Calculated properties

Task: estimate the transition-state theory on r2SCAN+rVV10 result for the reaction Si-N + H2 → Si-H + H-N of one molecule with one Si-N bond in a-Si4O5N2 (for a single 1.8 Å bond selected for its low transition-state energy, attacked Si coordinated by 3 N and 1 O, leaving N by 3 Si at 88° and 129° to that bond) (remark: not checked against measurements; a learned potential made the glass; no tunnelling or back reaction).
Answer: log10 of the pre-exponential factor in s⁻¹ at 900 °C, including the zero-point contribution 9.6

Q: What does transition-state theory on r2SCAN+rVV10 give for the reaction Si-O + CH3OH → Si-OCH3 + H-O of one molecule with one Si-O bond in borophosphosilicate glass with three B and two P to 14 Si (modelled as Si28B6P4O75) (at one 1.62 Å bond picked as typical, with the attacked Si bonded to 4 O, and the leaving O to 2 Si at an angle of 143° to the bond) (remark: not checked against measurements; the glass is a bond-switching model; no tunnelling or back reaction)?
A: The log10 of the pre-exponential factor in s⁻¹ at 900 °C, including the zero-point contribution is 12.7.

Q: What does transition-state theory on r2SCAN+rVV10 give for the reaction Si-Si + H2S → Si-SH + H-Si of one molecule with one Si-Si bond in a-Si:H with 10 at.% H (H12Si108 model) (for cleavage of one 2.39 Å bond selected for a low saddle-point energy, between the attacked Si (bonded to 4 Si) and the leaving Si (bonded to 4 Si, at 94°, 120° and 124° to the bond)) (remark: not checked against measurements; a learned potential made the glass; other bonds change too; no tunnelling or back reaction)?
A: The log10 of the pre-exponential factor in s⁻¹ at 25 °C, including the zero-point contribution is 14.3, the log10 of the rate constant in s⁻¹ from the pre-reaction complex at 400 °C is 7.5, the log10 of the pre-exponential factor in s⁻¹ at 400 °C, including the zero-point contribution is 13.4, the log10 of the rate constant in s⁻¹ from the pre-reaction complex at 900 °C is 9.8 and the log10 of the pre-exponential factor in s⁻¹ at 900 °C, including the zero-point contribution is 13.2.

Q: What does transition-state theory on r2SCAN+rVV10 give for the reaction S-S + NH3 → S-NH2 + H-S of one molecule with one S-S bond in a-GeS2 (at one 2.06 Å bond picked as typical, with the attacked S bonded to 2 S, and the leaving S to 1 S and 1 Ge at an angle of 96° to the bond) (remark: not checked against measurements; a learned potential made the glass; no tunnelling or back reaction)?
A: The log10 of the pre-exponential factor in s⁻¹ at 25 °C, including the zero-point contribution is 13.7, the log10 of the rate constant in s⁻¹ from the pre-reaction complex at 400 °C is -0.7, the log10 per-bond rate (s⁻¹, equilibrated with 1 bar of gas, 400 °C) is -4.5, the log10 of the pre-exponential factor in s⁻¹ at 400 °C, including the zero-point contribution is 12.4, the log10 of the rate constant in s⁻¹ from the pre-reaction complex at 900 °C is 4.4 and the log10 per-bond rate (s⁻¹, equilibrated with 1 bar of gas, 900 °C) is -0.3.